AlFe9Si6 (C2/m), far pair / HSE06 (remark: doubtful) / net spin magnetization integrated over the cell 36.09 μ_B
Al7As2Sb5 (R3m), substitutional Pb impurity at the Al site (Pb_Al) (site 3 of 7), 1 in 21 / r²SCAN (remark: doubtful) / net spin magnetization integrated over the cell 0.333 μ_B / maximum site-projected spin moment 0.049 μ_B
Ba2Mg2Sb2O (P63/mmc), neutral Sb monovacancy (V_Sb), 42-atom cell / r²SCAN (remark: doubtful) / net spin magnetization integrated over the cell 0.334 μ_B / maximum site-projected spin moment 0.011 μ_B
CrPt2Pd (P4/mmm), Mn substituting for Cr, 1 in 8 / HSE12s (remark: doubtful) / net spin magnetization integrated over the cell 23.87 μ_B
MgCrGaS4 (Imma), neutral Mg monovacancy (V_Mg), 28-atom cell / r²SCAN+rVV10 / net spin magnetization integrated over the cell 10 μ_B / maximum site-projected spin moment 2.753 μ_B
LiZrCoGe (F-43m), neutral Ge-on-Li antisite, 32-atom cell / r²SCAN / net spin magnetization integrated over the cell 1 μ_B / maximum site-projected spin moment 0.222 μ_B
zinc aluminate spinel, substitutional Se impurity at the Al site (Se_Al), 1 in 16 / WC / net spin magnetization integrated over the cell 1 μ_B / maximum site-projected spin moment 0.282 μ_B
monocalcium aluminate (P21/m), substitutional Pb impurity at the Al site (Pb_Al) (site 1 of 2), 1 in 8 / PBEsol / net spin magnetization integrated over the cell 0.955 μ_B / maximum site-projected spin moment 0.189 μ_B
CuInHf2O6 (R3), neutral In monovacancy (V_In), 40-atom cell / BEEF-vdW (remark: doubtful: a missing or small moment may come from starting with too little spin, or none) / net spin magnetization integrated over the cell 0.001 μ_B / maximum site-projected spin moment 0.002 μ_B
GaBNP, neutral Ga vacancy in a sheet, 32-atom cell / SCAN+rVV10 (remark: doubtful) / net spin magnetization integrated over the cell 1 μ_B
strontium dialuminate (C2/c), substitutional Hg impurity at the Al site (Hg_Al) (site 1 of 2), 1 in 16 / r²SCAN / net spin magnetization integrated over the cell 1 μ_B / maximum site-projected spin moment 0.184 μ_B
AgBC4N4 (P-43m), Al substituting for Ag, 1 in 4 / r²SCAN / net spin magnetization integrated over the cell 2 μ_B / maximum site-projected spin moment 0.097 μ_B
ordered Cd0.5Zn0.5S0.25Se0.75 (R3m), substitutional As impurity at the Se site (As_Se) (next to 4 Zn), 1 in 12 / PBEsol+D3(BJ) (remark: doubtful) / net spin magnetization integrated over the cell 0.431 μ_B / maximum site-projected spin moment 0.132 μ_B
Al4NP2As (Pmm2), neutral P monovacancy (V_P) (site 2 of 2), 32-atom cell / r²SCAN / net spin magnetization integrated over the cell 0.999 μ_B / maximum site-projected spin moment 0.032 μ_B
Y3CuSiS7 (P63), Sb substituting for S (site 2 of 3), 1 in 14 / r²SCAN+rVV10 / net spin magnetization integrated over the cell 1 μ_B / maximum site-projected spin moment 0.217 μ_B
Cs2ZrO3 (Cmcm), neutral Zr vacancy, 36-atom cell / vdW-DF2 / net spin magnetization integrated over the cell 4 μ_B / maximum site-projected spin moment 0.826 μ_B